With r2SCAN, we obtain for MoRe2Al (Fm-3m, #225) a ρ of 14.01 g/cc, an energy above the convex hull of competing phases of 120 meV atom⁻¹, an energy of cohesion of 6.20 eV per atom and an electronic DOS g(EF) of 0.53 per eV per atom.
Calculations on Ni8Zn6Te (P4/mmm) with r2SCAN yield a ρ of 8.79 g/cc, an energy above the convex hull of competing phases of 74 meV atom⁻¹, an energy of cohesion of 3.39 eV per atom and an electronic DOS g(EF) of 0.41 per eV per atom.